Computed values

[transition-state theory on optB88-vdW//r2SCAN+rVV10 (no better than guessing on published processes)] bare Cu(111) vs. methylated a-SiO₂ as a SiOCH model (2.8 nm⁻² Si-CH₃, 1.4 nm⁻² OH), initial uptake of RuO4 after the inhibitor methanesulfonic acid (100 Pa; a layer with a one-molecule gap in each cell wherever it stays, which leaves SiOCH with none), precursor supplied at 10 Pa (remark: r2SCAN+rVV10 missed its lab check on sticking probabilities; first steps on ideal surfaces, not a film's selectivity; one patch of a glass that a learned potential made; the slab may have a lower form; this approach missed its lab check on selectivity; uptake on Cu(111) is rough; uptake on SiOCH may be too low): log10 uptake rate on Cu(111) minus log10 uptake rate on SiOCH at 150 °C = 12.0